WMo$_{2}$ [No. 69] was studied in DFT (r2SCAN), where its bare conduction-electron plasma energy E$_{p}$ equals 7.92 eV, its lowest unscreened intraband plasma energy over electric-field directions equals 7.59 eV, its lowest plasmon energy equals 10.91 eV, its solar absorptivity of the opaque material equals 35 %, its fraction of daylight transmitted by a 10-nm-thick film equals 15 % and its hyperbolic spectral bandwidth Δ(ħω) equals 0.00 eV.

TiAuSi$_{2}$ [No. 63] was studied in DFT (r2SCAN), where its bare conduction-electron plasma energy E$_{p}$ equals 3.71 eV, its lowest unscreened intraband plasma energy over electric-field directions equals 2.97 eV, its lowest plasmon energy equals 18.21 eV, its solar absorptivity of the opaque material equals 43 %, its fraction of daylight transmitted by a 10-nm-thick film equals 15 % and its hyperbolic spectral bandwidth Δ(ħω) equals 0.00 eV.

Within DFT (r2SCAN), Sr2MgZn7 [P-4m2] is found to have a bare conduction-electron plasma energy E$_{p}$ of 5.73 eV, a lowest unscreened intraband plasma energy over electric-field directions of 4.88 eV, a lowest plasmon energy of 10.93 eV, a −ε$_{1}$/ε$_{2}$ at 633 nm of 1.4, a solar absorptivity of the opaque material of 26 % and a fraction of daylight transmitted by a 10-nm-thick film of 37 %.

La$_{3}$TeS$_{2}$ [No. 164] was studied in r2SCAN+rVV10, where its bare conduction-electron plasma energy E$_{p}$ equals 3.73 eV, its lowest plasmon energy equals 11.48 eV, its −ε$_{1}$/ε$_{2}$ at 633 nm equals 0.77, its solar absorptivity of the opaque material equals 46 %, its fraction of daylight transmitted by a 10-nm-thick film equals 76 % and its hyperbolic spectral bandwidth Δ(ħω) equals 0.00 eV.

Ca$_{2}$Pt$_{4}$CuSi$_{3}$ [No. 115] was studied in DFT (r2SCAN), where its bare conduction-electron plasma energy E$_{p}$ equals 4.67 eV, its lowest unscreened intraband plasma energy over electric-field directions equals 3.52 eV, its lowest plasmon energy equals 15.28 eV, its −ε$_{1}$/ε$_{2}$ at 633 nm equals 0.53, its solar absorptivity of the opaque material equals 37 % and its fraction of daylight transmitted by a 10-nm-thick film equals 34 %.

HfTaB$_{4}$ [No. 191] was studied in DFT (r2SCAN), where its bare conduction-electron plasma energy E$_{p}$ equals 7.43 eV, its lowest unscreened intraband plasma energy over electric-field directions equals 7.09 eV, its lowest plasmon energy equals 23.06 eV, its −ε$_{1}$/ε$_{2}$ at 633 nm equals 0.45, its solar absorptivity of the opaque material equals 34 % and its fraction of daylight transmitted by a 10-nm-thick film equals 30 %.

Within DFT (r2SCAN), CaIn$_{2}$ [No. 194] is found to have a bare conduction-electron plasma energy E$_{p}$ of 2.06 eV, a lowest unscreened intraband plasma energy over electric-field directions of 1.53 eV, a lowest plasmon energy of 11.53 eV, a solar absorptivity of the opaque material of 41 %, a fraction of daylight transmitted by a 10-nm-thick film of 10 % and a hyperbolic spectral bandwidth Δ(ħω) of 0.00 eV.

Within r2SCAN+rVV10, Y$_{4}$AlTeSe$_{2}$ [No. 10] is found to have a bare conduction-electron plasma energy E$_{p}$ of 3.37 eV, a lowest unscreened intraband plasma energy over electric-field directions of 2.92 eV, a lowest plasmon energy of 16.26 eV, a solar absorptivity of the opaque material of 54 %, a fraction of daylight transmitted by a 10-nm-thick film of 47 % and a hyperbolic spectral bandwidth Δ(ħω) of 0.00 eV.